LDA gives D019 Ti₃In (P6₃/mmc) a density of electronic states g(E) within roughly 0.4 eV on either side of the Fermi level of 1.323 states/eV per atom. rev-vdW-DF2 predicts that a neutral N monovacancy (V_N) in TaMo₂CN₂ (P-6m2) (24-atom cell) has a density of electronic states g(E) within roughly 0.4 eV on either side of the Fermi level of 0.361 states/eV per atom. GGA-PBEsol gives a neutral Cu-on-W antisite (Cu_W) (14-fold site) in W₂RuCuAl₄ intermetallic (Pmm2) (32-atom cell) a density of electronic states g(E) within roughly 0.4 eV on either side of the Fermi level of 0.466 states/eV per atom. LDA gives IrIn8O8 (I4/mmm) a density of electronic states g(E) within roughly 0.4 eV on either side of the Fermi level of 0.341 states/eV per atom and a largest local spin magnetic moment μ_spin of 0.000 μB. r²SCAN+SOC predicts that a neutral vanadium monovacancy (v_V) in VRh₇ intermetallic (Fm-3m) (32-atom cell) has a density of electronic states g(E) within roughly 0.4 eV on either side of the Fermi level of 1.036 states/eV per atom. HISS gives a neutral Sc monovacancy (V_Sc) (next to 12 Sc) in YSc₄ intermetallic (I4/mmm) (25-atom cell) a density of electronic states g(E) within roughly 0.4 eV on either side of the Fermi level of 1.309 states/eV per atom. HSE predicts that a Cu-for-Ru substitution (Cu_Ru) (site 4 of 10) in MoRu₅Co intermetallic (P3m1) (10% Cu) has a density of electronic states g(E) within roughly 0.4 eV on either side of the Fermi level of 0.658 states/eV per atom and a largest local spin magnetic moment μ_spin of 2.261 μB. HSE predicts that a Cd-for-Cu substitution (Cd_Cu) in silver copper oxide AgCu₂O₄ (C2/c) (1 in 8) has a density of electronic states g(E) within roughly 0.4 eV on either side of the Fermi level of 0.180 states/eV per atom. HSEsol predicts that Au₂Al intermetallic (Pnma) has a density of electronic states g(E) within roughly 0.4 eV on either side of the Fermi level of 0.193 states/eV per atom. r²SCAN gives Cu₃AsS₄ (P-43m) a density of electronic states g(E) within roughly 0.4 eV on either side of the Fermi level of 0.342 states/eV per atom. r²SCAN predicts that LaAuGa₂ intermetallic (R-3m) has a density of electronic states g(E) within roughly 0.4 eV on either side of the Fermi level of 0.432 states/eV per atom. HSE predicts that a Bi-for-Ca substitution (Bi_Ca) in dicalcium cuprate (Immm) (1 in 10) has a density of electronic states g(E) within roughly 0.4 eV on either side of the Fermi level of 0.132 states/eV per atom. N12 gives Hf3In4 (P4/mbm) a density of electronic states g(E) within roughly 0.4 eV on either side of the Fermi level of 0.704 states/eV per atom. r²SCAN+D3(BJ) predicts that a neutral Rh interstitial (Rhᵢ) in SrRhGe₂Si (I4mm) (25-atom cell) has a density of electronic states g(E) within roughly 0.4 eV on either side of the Fermi level of 0.385 states/eV per atom. HSE predicts that ZrNi3Zn2 (P-3m1) has a density of electronic states g(E) within roughly 0.4 eV on either side of the Fermi level of 0.487 states/eV per atom. GGA-PBEsol predicts that a Si-for-Ga substitution (Si_Ga) in chromium gallium nitride Cr₃GaN (R-3m) (1 in 7) has a density of electronic states g(E) within roughly 0.4 eV on either side of the Fermi level of 1.051 states/eV per atom. r²SCAN predicts that the tantalum titanium carbide Ta₅Ti₂C₇ (R-3m) has a density of electronic states g(E) within roughly 0.4 eV on either side of the Fermi level of 0.286 states/eV per atom. r²SCAN-L gives the titanium selenide Ti₃Se₅ (P-1) a density of electronic states g(E) within roughly 0.4 eV on either side of the Fermi level of 0.651 states/eV per atom. optB88-vdW gives Mg2MnIr5B2 (P4/mbm) (remark: not the ground state) a density of electronic states g(E) within roughly 0.4 eV on either side of the Fermi level of 0.363 states/eV per atom, a near-EF spin polarization of 35.82 % and a largest local spin magnetic moment μ_spin of 2.773 μB. BEEF-vdW gives a Pt-for-Ag substitution (Pt_Ag) in φ-AgIn₂ (1 in 8) a density of electronic states g(E) within roughly 0.4 eV on either side of the Fermi level of 0.434 states/eV per atom. r²SCAN+SOC gives Ta2NbSiC4 (P3m1) a density of electronic states g(E) within roughly 0.4 eV on either side of the Fermi level of 0.377 states/eV per atom. GGA-PBEsol predicts that a Sb-for-Co substitution (Sb_Co) in L12 TiCo₃ (1 in 24) (remark: doubtful) has a density of electronic states g(E) within roughly 0.4 eV on either side of the Fermi level of 1.213 states/eV per atom, a near-EF spin polarization of -18.39 %, a net μ_spin per cell of 6.365 μB and a largest local spin magnetic moment μ_spin of 0.680 μB. GGA-PBEsol predicts that a neutral Ni-on-Pd antisite (Ni_Pd) (next to 2 Ni, 2 Pd and 8 Pt) in Pt₄Pd₃Ni intermetallic (C2/m) (32-atom cell) has a density of electronic states g(E) within roughly 0.4 eV on either side of the Fermi level of 1.526 states/eV per atom, a near-EF spin polarization of -19.65 %, a net μ_spin per cell of 8.104 μB and a largest local spin magnetic moment μ_spin of 0.806 μB. r²SCAN+SOC gives ZrPdAg intermetallic (P6₃/mmc) a density of electronic states g(E) within roughly 0.4 eV on either side of the Fermi level of 0.675 states/eV per atom.